bcc Mo(210) with a flat, clean surface, primitive surface cell by LAK + Boltzmann transport (remark: the same calculation in r2SCAN missed its lab check) -> diffuseness 1 - p of electron scattering (share of drift momentum lost, 0 if specular) 0.773, added resistivity times thickness per surface of a thick film (averaged over current directions) 9.53 μΩ cm nm, added resistivity times thickness per surface of a thick film (current along [001]) 9.35 μΩ cm nm, added resistivity times thickness per surface of a thick film (current along [1-20]) 9.72 μΩ cm nm, diffuseness 1 - p of electron scattering (share of drift momentum lost, 0 if specular) (before relaxation) 0.700, added resistivity times thickness per surface of a thick film (if it were fully diffuse) 12.34 μΩ cm nm
D022 Al3Hf(112) under a thin melt-quenched SiO2 layer, layer of 39 atoms per nm², mean of 2 samples, 116 Å² surface cell by PBEsol + SOC + Boltzmann transport (remark: the same calculation in r2SCAN missed its lab check on pure metals; a learned potential made the layer) -> diffuseness 1 - p of electron scattering (share of drift momentum lost, 0 if specular) 0.892, added resistivity times thickness per surface of a thick film (averaged over current directions) 23.84 μΩ cm nm, added resistivity times thickness per surface of a thick film (current along [11-1]) 27.85 μΩ cm nm, added resistivity times thickness per surface of a thick film (current along [1-10]) 19.84 μΩ cm nm
D022 Al3Hf(112) with one adsorbed O atom per cell, 116 Å² surface cell by LAK + Boltzmann transport (remark: the same calculation in r2SCAN missed its lab check on pure metals) -> diffuseness 1 - p of electron scattering (share of drift momentum lost, 0 if specular) 0.810, added resistivity times thickness per surface of a thick film (averaged over current directions) 21.43 μΩ cm nm, added resistivity times thickness per surface of a thick film (current along [11-1]) 24.22 μΩ cm nm, added resistivity times thickness per surface of a thick film (current along [1-10]) 18.62 μΩ cm nm, diffuse-scattering cross-section per defect 10.8 Å², rise in resistivity times thickness over the clean surface's, scaled to one defect per nm² 2.85 μΩ cm nm
fcc Rh(111) under a thin melt-quenched Rh2O3 layer, layer of 45 atoms per nm², mean of 2 samples, 100 Å² surface cell by r2SCAN + Boltzmann transport (remark: this method missed its lab check; a learned potential made the layer) -> diffuseness 1 - p of electron scattering (share of drift momentum lost, 0 if specular) 0.865, added resistivity times thickness per surface of a thick film 4.49 μΩ cm nm
fcc Cu(100) with an O coverage of 10.8 atoms/nm², randomly deposited and annealed, mean of 2 samples, 102 Å² surface cell by PBEsol + Boltzmann transport (remark: the same calculation in r2SCAN missed its lab check; some of the deposited atoms didn't stay) -> diffuseness 1 - p of electron scattering (share of drift momentum lost, 0 if specular) 0.510, added resistivity times thickness per surface of a thick film 5.85 μΩ cm nm
C54 TiSi2(001) under a thin melt-quenched SiO2 layer deposited with about 4 extra O atoms per nm², layer of 42 atoms per nm², mean of 2 samples, 157 Å² surface cell, with a the shortest axis and c the longest by r2SCAN + Boltzmann transport (remark: this method missed its lab check on pure metals; a learned potential made the layer; the bare face reconstructs in this cell) -> diffuseness 1 - p of electron scattering (share of drift momentum lost, 0 if specular) 0.821, added resistivity times thickness per surface of a thick film (averaged over current directions) 13.49 μΩ cm nm, added resistivity times thickness per surface of a thick film (current along [100]) 15.29 μΩ cm nm, added resistivity times thickness per surface of a thick film (current along [010]) 11.68 μΩ cm nm
CsCl-type IrAl(110) with one surface Al vacancy per cell, 101 Å² surface cell by LAK + Boltzmann transport (remark: the same calculation in r2SCAN missed its lab check on pure metals; a wider cell would probably scatter more) -> diffuseness 1 - p of electron scattering (share of drift momentum lost, 0 if specular) 0.382, added resistivity times thickness per surface of a thick film (averaged over current directions) 18.67 μΩ cm nm, added resistivity times thickness per surface of a thick film (current along [001]) 8.51 μΩ cm nm, added resistivity times thickness per surface of a thick film (current along [1-10]) 29.13 μΩ cm nm, diffuse-scattering cross-section per defect 10.0 Å², rise in resistivity times thickness over the clean surface's, scaled to one defect per nm² 4.86 μΩ cm nm
C2/m CuAl(20$\bar{1}$), Cu termination, smooth bare surface, cut with its top layer 0.84 Å above the next (Al) layer, primitive surface cell, cell with β = 125° by r2SCAN + Boltzmann transport (remark: this method missed its lab check on pure metals) -> diffuseness 1 - p of electron scattering (share of drift momentum lost, 0 if specular) 0.686, added resistivity times thickness per surface of a thick film (averaged over current directions) 16.36 μΩ cm nm, added resistivity times thickness per surface of a thick film (current along [010]) 8.43 μΩ cm nm, added resistivity times thickness per surface of a thick film (current along [102]) 24.20 μΩ cm nm, diffuseness 1 - p of electron scattering (share of drift momentum lost, 0 if specular) (before relaxation) 0.686, added resistivity times thickness per surface of a thick film (if it were fully diffuse) 23.84 μΩ cm nm
step-free, uncovered NiAl(110) surface (CsCl prototype), primitive surface cell by LAK + Boltzmann transport (remark: the same calculation in r2SCAN missed its lab check on pure metals) -> diffuseness 1 - p of electron scattering (share of drift momentum lost, 0 if specular) 0.228, added resistivity times thickness per surface of a thick film (averaged over current directions) 3.18 μΩ cm nm, added resistivity times thickness per surface of a thick film (current along [001]) 2.64 μΩ cm nm, added resistivity times thickness per surface of a thick film (current along [1-10]) 3.72 μΩ cm nm, diffuseness 1 - p of electron scattering (share of drift momentum lost, 0 if specular) (before relaxation) 0.185, added resistivity times thickness per surface of a thick film (if it were fully diffuse) 13.92 μΩ cm nm
N-covered hcp Ru(11$\bar{2}$0), coverage of one N atom per surface cell, 80 Å² surface cell by PBEsol + Boltzmann transport (remark: the same calculation in r2SCAN missed its lab check) -> diffuseness 1 - p of electron scattering (share of drift momentum lost, 0 if specular) 0.783, added resistivity times thickness per surface of a thick film (averaged over current directions) 6.05 μΩ cm nm, added resistivity times thickness per surface of a thick film (current along [0001]) 3.10 μΩ cm nm, added resistivity times thickness per surface of a thick film (current along [1-100]) 9.01 μΩ cm nm, diffuse-scattering cross-section per defect 13.2 Å², rise in resistivity times thickness over the clean surface's, scaled to one defect per nm² 1.02 μΩ cm nm
fluorite CoSi2(110) with one adsorbed F atom per cell, 120 Å² surface cell by LAK + Boltzmann transport (remark: the same calculation in r2SCAN missed its lab check on pure metals; the bare face reconstructs in this cell) -> diffuseness 1 - p of electron scattering (share of drift momentum lost, 0 if specular) 0.605, added resistivity times thickness per surface of a thick film (averaged over current directions) 10.64 μΩ cm nm, added resistivity times thickness per surface of a thick film (current along [1-10]) 9.53 μΩ cm nm, added resistivity times thickness per surface of a thick film (current along [001]) 11.78 μΩ cm nm, diffuse-scattering cross-section per defect 37.1 Å², rise in resistivity times thickness over the clean surface's, scaled to one defect per nm² 6.51 μΩ cm nm
Al-terminated C15 Al2Ca(100) with a flat, clean surface, primitive surface cell by LAK + Boltzmann transport (remark: the same calculation in r2SCAN missed its lab check on pure metals) -> diffuseness 1 - p of electron scattering (share of drift momentum lost, 0 if specular) 0.466, added resistivity times thickness per surface of a thick film (averaged over current directions) 11.08 μΩ cm nm, added resistivity times thickness per surface of a thick film (current along the less resistive of two perpendicular surface axes) 6.05 μΩ cm nm, added resistivity times thickness per surface of a thick film (current along the more resistive of two perpendicular surface axes) 16.09 μΩ cm nm, diffuseness 1 - p of electron scattering (share of drift momentum lost, 0 if specular) (before relaxation) 0.484, added resistivity times thickness per surface of a thick film (if it were fully diffuse) 23.80 μΩ cm nm